Calculated properties

rVV10 gives Mo3SSe4Te in Cm ((100) biaxial strain, ε = -3.6%) an avg. in-plane stress (+ = tension) of -4.598 GPa.
LDA predicts that NaH3N3C3O3Cl in R3m (-2.25% biaxial strain in the (0001) plane, other dimensions held) has an avg. in-plane stress (+ = tension) of -2.283 GPa.
vdW-DF3-opt1 gives MnAl5 in P-62m ((0001) biaxial strain, ε = +1.5%) an avg. in-plane stress (+ = tension) of 3.678 GPa.
HSEsol gives AgCu8 in I4/mmm ((001) biaxial strain, ε = +2.4%) an avg. in-plane stress (+ = tension) of 1.164 GPa.